First-principles data

Al6ON3 (P3m1) by r2SCAN meta-GGA → density 2.86 g/cm³, energy above competing phases 180 meV/atom, cohesive energy 5.23 eV/atom, states at Fermi level 0.14 per eV per atom